Simulation summary

formula, space group, case, method, remark, result
ordered CdS₀.₈Se₀.₂(100) slab, No. 82, 9.3 Å thin film, hybrid DFT (HSE06), -, electron affinity 4.4 eV
NbS, P-6m2, -, DFT (r2SCAN), -, density of states within about 0.4 eV of the Fermi level 0.582 states/eV per atom
RuNi₄Si₁₀, No. 166, "Ge-for-Si substitution (Ge(Si)) (site 4 of 5), doped with 10% germanium", rev-vdW-DF2, -, density of states within about 0.4 eV of the Fermi level 0.290 states/eV per atom
ordered In₀.₂Al₀.₈Sb(100) slab, No. 119, 8.8 Å thin film, MGGAC, -, calculated smallest direct gap 1.833 eV
K₂CdGeSe₄, No. 82, -, DFT (r2SCAN), -, energy of formation -0.9 eV/atom
Mn₂Co₂₁B₆, No. 225, "Zn-for-Co substitution (Zn(Co)) (3-fold site), on 1 of 21 sublattice sites", r²SCAN+rVV10, -, density of states within about 0.4 eV of the Fermi level 0.833 states/eV per atom; spin polarisation near the Fermi level -52.88 %; net spin moment of the cell 35.89 μB; largest spin moment on one atom 3.641 μB
Ta₆W₅Mo(010) slab, No. 71, 20.4 Å thin film, DFT-PBEsol, -, calculated band gap 0.0 eV
Mg₂RhSn, No. 194, "Pd-for-Rh substitution (Pd(Rh)), on 1 of 8 sublattice sites", hybrid DFT (HSE06), -, density of states within about 0.4 eV of the Fermi level 0.280 states/eV per atom
Mo₂Si₅C₇, No. 160, "P-for-Si substitution (P(Si)) (site 4 of 5), doped with 20% phosphorus", hybrid DFT (HSE06), -, density of states within about 0.4 eV of the Fermi level 0.225 states/eV per atom
TiTaCN(112̄0) slab, No. 160, 7.7 Å thin film, BEEF-vdW, doubtful, density of states within about 0.2 eV of the Fermi level 0.457 states/eV per atom
CdCN₂(112̄0) slab, No. 166, 12.3 Å thin film, hybrid DFT (HSE06), -, calculated band gap 3.3 eV
A15 W3Si, Pm-3n, "neutral Si vacancy, 32-atom cell", r²SCAN+D3(BJ)+SOC, -, density of states within about 0.4 eV of the Fermi level 0.401 states/eV per atom
CaLaPd₅P₂, No. 123, "Hf-for-Ca substitution (Hf(Ca)), on 1 of 4 sublattice sites", hybrid DFT (HSE06), -, density of states within about 0.4 eV of the Fermi level 0.212 states/eV per atom
FeCo₅Al₆(010) slab, No. 65, 12.0 Å thin film, DFT (r2SCAN), -, surface energy 2.6 J/m2
Sr₂ZnPAs(100) slab, No. 36, 6.3 Å thin film, hybrid DFT (HSE06), -, calculated smallest direct gap 0.760 eV
Hf₄RhCu(101) slab, No. 123, 12.2 Å thin film, hybrid DFT (HSE06), -, work function 3.2 eV